When trigonal As4 Ge1 S1 Te6 in P-3m1 is calculated with rev-vdW-DF2, the formation energy from the elements is -0.05 eV/atom. We ran HSE06 hybrid DFT on rhombohedral Co1 Li1 O6 Si2 in R3 and found that its me* is 3.21 m_e. When monoclinic C2H4N2O2 in P21/c (at 6 GPa) is calculated with rVV10, the calculated band gap is 3.11 eV. When W2Ru7Co3 in Pm is calculated with r2SCAN meta-GGA (remark: doubtful), the cell volume per atom is 13.2 Å³/atom.